DFT results

Formula & Symmetry & System & Method & Remark & Result \\
\hline
Li2PtCl6 & Fm-3m & - & GGA-PBEsol & - & lowest optical phonon at the zone centre (negative if imaginary) -182.0 cm⁻¹; mean electronic relative permittivity 3.794; long-wavelength refractive index (mean over directions) 1.948; birefringence (extraordinary less ordinary index) 0.000 \\
ZnCdMg$_2$S$_4$ & Cm, #8 & - & PET-MAD-S 1.6 (machine-learned potential) & - & lowest optical phonon at the zone centre (negative if imaginary) 60.48 cm⁻¹ \\
Fe$_5$ZrTi$_4$ & P4/mmm, #123 & - & MACE-MPA-0 (machine-learned potential) & - & lowest optical phonon at the zone centre (negative if imaginary) 63.69 cm⁻¹ \\
C18H10Cl2 & P-1 & at 2 GPa & HSE06+D3(BJ) & - & lowest optical phonon at the zone centre (negative if imaginary) 30.19 cm⁻¹ \\
La3Ni2S6 & I4/mmm & - & PET-MAD-S 1.6 (machine-learned potential) & - & lowest optical phonon at the zone centre (negative if imaginary) 45.99 cm⁻¹ \\
In$_5$SiS$_4$ & I4/m, #87 & - & GGA-PBEsol & - & lowest optical phonon at the zone centre (negative if imaginary) 67.89 cm⁻¹ \\
W$_5$Ti$_2$ & C2/m, #12 & - & EAM (force field) & - & lowest optical phonon at the zone centre (negative if imaginary) 108.8 cm⁻¹ \\
SnU & R$\bar{3}$m, #166 & +2.4% [0001] uniaxial strain, lateral dimensions fixed & r²SCAN & doubtful & lowest optical phonon at the zone centre (negative if imaginary) 49.58 cm⁻¹ \\
GaNiLaSi & Cmcm, #63 & - & GGA-PBEsol & - & lowest optical phonon at the zone centre (negative if imaginary) 80.43 cm⁻¹ \\
Ni$_3$Ag$_5$ & P2/m, #10 & - & MACE-MPA-0 (machine-learned potential) & - & lowest optical phonon at the zone centre (negative if imaginary) 45.85 cm⁻¹ \\
CrNb$_8$ & I4/mmm, #139 & - & PET-OMat-S (machine-learned potential) & - & lowest optical phonon at the zone centre (negative if imaginary) 99.53 cm⁻¹ \\
Al$_6$Co$_5$Ag & Cmmm, #65 & - & GGA-PBEsol & - & lowest optical phonon at the zone centre (negative if imaginary) 118.2 cm⁻¹ \\